{"compound": "V₆RuCo", "space_group": "#200", "system": "Cu_Co, on 1 of 4 sublattice sites", "method": "HISS", "density of states within about 0.4 eV of the Fermi energy [states/eV per atom]": 0.445}
{"compound": "NiCu₅Al₂", "space_group": "#123", "system": "Ni_Cu⁰ (next to 4 Al, 6 Cu and 2 Ni), 32 atoms per supercell", "method": "r2SCAN", "density of states within about 0.4 eV of the Fermi energy [states/eV per atom]": 0.381}
{"compound": "TiCoCuAl", "space_group": "#216", "system": "Zn_Cu, on 1 of 8 sublattice sites", "method": "HSE06", "density of states within about 0.4 eV of the Fermi energy [states/eV per atom]": 0.581}
{"compound": "Mg2Si", "space_group": "P-62m", "method": "LDA", "density of states within about 0.4 eV of the Fermi energy [states/eV per atom]": 0.248}
{"compound": "Sr₂Ir₃AgSn₄", "space_group": "#115", "system": "Cu_Ag, on 1 of 4 sublattice sites", "method": "HSE06", "density of states within about 0.4 eV of the Fermi energy [states/eV per atom]": 0.497}
{"compound": "NbMoS₂Se₂", "space_group": "#2", "system": "Se_S⁰ (next to 2 Mo and 1 Nb), 24 atoms per supercell", "method": "rVV10", "remark": "doubtful: it relaxed to a cell whose proportions differ from the given one's by over 8%", "density of states within about 0.4 eV of the Fermi energy [states/eV per atom]": 0.573}
{"compound": "Ca5Pb3", "space_group": "P63/mcm", "system": "Ag substituting for Pb, 1 in 12", "method": "LDA", "density of states within about 0.4 eV of the Fermi energy [states/eV per atom]": 0.589}
{"compound": "Hf₅GaSb₃", "space_group": "#193", "system": "Pb_Sb, on 1 of 12 sublattice sites", "method": "optB88-vdW", "density of states within about 0.4 eV of the Fermi energy [states/eV per atom]": 0.425}
{"compound": "SrIrGe₂", "space_group": "#15", "method": "r2SCAN", "density of states within about 0.4 eV of the Fermi energy [states/eV per atom]": 0.442}
{"compound": "LaHf₂Pd₉", "space_group": "#123", "system": "Au_Pd (site 1 of 4), on 1 of 18 sublattice sites", "method": "r2SCAN+SOC", "density of states within about 0.4 eV of the Fermi energy [states/eV per atom]": 0.110}
{"compound": "Y₅ZrSb₆", "space_group": "#12", "system": "Yᵢ⁰, 36 atoms per supercell", "method": "WC", "density of states within about 0.4 eV of the Fermi energy [states/eV per atom]": 0.434}
{"compound": "Zr4NiSn", "space_group": "P4/mcc", "system": "neutral Sn vacancy, 24-atom cell", "method": "HSE06", "density of states within about 0.4 eV of the Fermi energy [states/eV per atom]": 0.853}
{"compound": "Ba₄SrGaAl₅", "space_group": "#187", "system": "v_Ga⁰, 44 atoms per supercell", "method": "r2SCAN", "density of states within about 0.4 eV of the Fermi energy [states/eV per atom]": 0.561}
{"compound": "Nb₃Ru₄Ga", "space_group": "#166", "method": "HSE06", "density of states within about 0.4 eV of the Fermi energy [states/eV per atom]": 0.653}
{"compound": "CuCo₂Te₄", "space_group": "#141", "system": "Sb_Te, on 1 of 16 sublattice sites", "method": "r2SCAN+SOC", "density of states within about 0.4 eV of the Fermi energy [states/eV per atom]": 0.350}
{"compound": "U2Co2In", "space_group": "P4/mbm", "system": "Zn substituting for In, 25% Zn", "method": "HSE06", "density of states within about 0.4 eV of the Fermi energy [states/eV per atom]": 0.722}
{"compound": "MoPt₂Si₃", "space_group": "#26", "system": "W_Mo, on 1 of 4 sublattice sites", "method": "vdW-DF3-opt1", "density of states within about 0.4 eV of the Fermi energy [states/eV per atom]": 0.211}
{"compound": "Au₃Cu₇", "space_group": "#2", "method": "HLE17", "density of states within about 0.4 eV of the Fermi energy [states/eV per atom]": 0.240}
{"compound": "Sc₆GeAs₂Te₃", "space_group": "#2", "system": "Ge_Sc⁰ (next to 3 As and 3 Te), 36 atoms per supercell", "method": "optB88-vdW", "density of states within about 0.4 eV of the Fermi energy [states/eV per atom]": 0.379}
{"compound": "Pt₈Au", "space_group": "#139", "method": "r2SCAN+SOC", "density of states within about 0.4 eV of the Fermi energy [states/eV per atom]": 1.272}
{"compound": "Au3Cu", "space_group": "Pm-3m", "system": "Re substituting for Cu, 1 in 8", "method": "PBEsol", "density of states within about 0.4 eV of the Fermi energy [states/eV per atom]": 0.456}
{"compound": "MnRhCoGe", "space_group": "#216", "system": "Zn_Rh, on 1 of 8 sublattice sites", "method": "r2SCAN", "density of states within about 0.4 eV of the Fermi energy [states/eV per atom]": 0.303, "spin polarisation in the vicinity of the Fermi level [%]": 33.14, "M_tot per cell [Bohr magnetons]": 42.84, "maximum local spin moment [Bohr magnetons]": 3.684}
{"compound": "TiPdIn", "space_group": "#189", "method": "r2SCAN+SOC", "density of states within about 0.4 eV of the Fermi energy [states/eV per atom]": 0.710}
{"compound": "Sr3RhIn3Sn2", "space_group": "P31m", "system": "neutral In vacancy, 27-atom cell", "method": "PBEsol", "remark": "doubtful: the average over energy may be far from the value at the Fermi level itself, and can even change the other way", "density of states within about 0.4 eV of the Fermi energy [states/eV per atom]": 0.560}
{"compound": "Ba₃Sn₈Bi", "space_group": "#156", "system": "Pb_Sn (next to 6 Sn), Pb doping level: 4.17%", "method": "TM", "density of states within about 0.4 eV of the Fermi energy [states/eV per atom]": 0.468}
{"compound": "PoSe", "space_group": "#123", "method": "PBEsol", "density of states within about 0.4 eV of the Fermi energy [states/eV per atom]": 0.639, "Hill-averaged Poisson ratio": 0.415}
{"compound": "Y₂IrRh", "space_group": "#123", "system": "Y_Ir⁰, 32 atoms per supercell", "method": "mBEEF", "density of states within about 0.4 eV of the Fermi energy [states/eV per atom]": 0.457}
{"compound": "VRh₃", "space_group": "#221", "system": "Sb_Rh, on 1 of 24 sublattice sites", "method": "r2SCAN+SOC", "density of states within about 0.4 eV of the Fermi energy [states/eV per atom]": 0.753}
{"compound": "Ta₂Mo₂CN₃", "space_group": "#156", "method": "rVV10", "density of states within about 0.4 eV of the Fermi energy [states/eV per atom]": 0.344}
{"compound": "Zr₂TaS₅Te", "space_group": "#8", "method": "r2SCAN+rVV10", "density of states within about 0.4 eV of the Fermi energy [states/eV per atom]": 0.383}
{"compound": "Nb", "space_group": "#229", "system": "Al_Nb, on 1 of 32 sublattice sites", "method": "LDA", "density of states within about 0.4 eV of the Fermi energy [states/eV per atom]": 1.327}
{"compound": "LuB₂C", "space_group": "#55", "method": "MS0", "density of states within about 0.4 eV of the Fermi energy [states/eV per atom]": 0.175}